PBE run on (100) Sr2MgB2S6 surface (C2/m), thickness t = 4.8 Å (remark: doubtful: it includes the strain energy of another functional's geometry) finished: specific surface energy = 0.54 J m⁻²
PBEsol run on (10-10) cobalt aluminide surface (R-3m), thickness t = 3.9 Å finished: specific surface energy = 1.95 J m⁻²
r2SCAN run on (110) MoGeSi surface (I4mm), thickness t = 11.5 Å (remark: doubtful: it includes the strain energy of another functional's geometry) finished: specific surface energy = 2.05 J m⁻²
PET-OMat-S (machine-learned potential) run on (110) ZrNbCN surface (P4/mmm), thickness t = 6.9 Å finished: specific surface energy = 1.07 J m⁻²
PBE run on (11-20) RuIr surface (P-6m2), thickness t = 9.6 Å finished: specific surface energy = 3.30 J m⁻²
PBEsol run on (11-20) CoPd surface (P-6m2), thickness t = 7.9 Å finished: specific surface energy = 2.11 J m⁻²
PBEsol run on (010) MgCd2SeTe2 surface (Cm), thickness t = 11.2 Å finished: specific surface energy = 0.32 J m⁻²
AM05 run on (10-10) TaTiB2 surface (R-3m), thickness t = 4.7 Å (remark: doubtful: it includes the strain energy of another functional's geometry) finished: specific surface energy = 4.05 J m⁻²
PBEsol run on CoNiSi4 (I41/amd), (110) surface, 7.6 Å film finished: specific surface energy = 1.78 J m⁻²
LDA run on InGaNAs (P3m1), (11-20) surface, 3.8 Å film (remark: doubtful: it includes the strain energy of another functional's geometry) finished: specific surface energy = 0.68 J m⁻²
LDA run on IrAl3 (C2/m), (010) surface, 4.4 Å film (remark: doubtful: it includes the strain energy of another functional's geometry) finished: specific surface energy = 2.04 J m⁻²
r2SCAN run on GeZrO4 (Cmmm), (100) surface, 13.1 Å film finished: specific surface energy = 1.02 J m⁻²
MACE-MPA-0 (machine-learned potential) run on (0001) Ag2In3 surface (P-3m1), thickness t = 5.8 Å finished: specific surface energy = 0.43 J m⁻²
PBE run on (010) PtSi2C2Sn surface (Imm2), thickness t = 9.7 Å finished: specific surface energy = 1.34 J m⁻²
PBEsol run on (001) tetragonal tin(II) fluoride surface, thickness t = 6.1 Å finished: specific surface energy = 0.38 J m⁻²
MACE-MPA-0 (machine-learned potential) run on vanadium dioxide(B), (100) surface, thickness t = 11.5 Å finished: specific surface energy = 0.74 J m⁻²